Computed values

face-centered cubic gold, non-spin-polarized
functional: r2SCAN meta-GGA
theoretical density: 18.64 g/cm3
cohesive energy: 3.39 eV/atom
total DOS at the Fermi energy: 0.267 per eV per atom
lab value: Au (Fm-3m): cohesive energy = 366 kJ/mol; Au (fcc, Fm-3m): density = 19.29 g/cm³ (273 K)

Lu3Cu3Ga8 (space group Immm), (012) surface
functional: r2SCAN meta-GGA
surface energy: 1.2 J m⁻²

Mn9Fe4Ga11 (space group Cmmm)
functional: r2SCAN meta-GGA
V/N: 14 Å³/atom

NaTlO2 (space group R-3m), (10-14) surface
functional: band alignment in G0W0 (on r2SCAN's bands)
IP (G0W0): 6.17 eV
electron affinity χ at the G_0W_0 level: 4.26 eV
one-shot GW hole barrier ΔE_v from GaAs for the most stable surface: 0.44 eV
G0W0 limiting barrier height from GaAs: -0.10 eV
G₀W₀ CBO vs. GaAs at the lowest-energy facet: -0.10 eV

M'-yttrium tantalate, substitutional Ga on the Ta site
functional: the study of a defect (r2SCAN, against HSE06's band edges, with one trapped carrier's self-interaction removed)
mid-gap defect formation energy in the most favourable chemical-potential limit: 0.71 eV

A15 V3As(221) surface
functional: DFT (PBEsol)
surface energy: 2.6 J m⁻²

RuGa15Ge4Sb8Te4 (space group Cm)
functional: r2SCAN+rVV10
V/N: 27 Å³/atom

Y2Rh3Al(10-14) surface (space group R-3m)
functional: r2SCAN+rVV10
surface energy: 2.0 J m⁻²

ordered CdSiAs0.5P1.5 (space group P-4)
functional: HSE06 hybrid DFT
calculated minimum vertical gap between the valence and conduction bands: 1.88 eV

Zr6Cu7Zn16 (space group Fm-3m)
functional: r2SCAN meta-GGA
V/N: 15 Å³/atom

Na2Pb(C2O4)2 (space group C2/c)
functional: HSE06 hybrid DFT
calculated electronic band gap: 4.6 eV

Sb(NS2)8(AsF6)7F6 (space group C2/m)
functional: HSE06 hybrid DFT
calculated electronic band gap: 3.4 eV

BiTaO4 (space group P-1), interstitial Br
functional: r2SCAN, against HSE06's band edges
donor energy level below the bottom of the conduction band: 2.68 eV
acceptor CTL w.r.t. VBM: 1.49 eV
deepest defect energy level (above the VBM or below the CBM, whichever is closer): 1.49 eV

ordered Cd0.5Zn0.5Te0.25Se0.75 (space group C2)
functional: the study of doping limits (r2SCAN+rVV10, against HSE06's band edges)
n-type doping limit below the conduction band minimum: -0.36 eV
E_F − E_V at the p-type doping limit: -0.25 eV

KLiTe (space group P4/nmm)
functional: HSE06 hybrid DFT
calculated electronic band gap: 3.3 eV

Na3SI (space group Pnma)
functional: r2SCAN+rVV10
enthalpy of formation: -1.3 eV/atom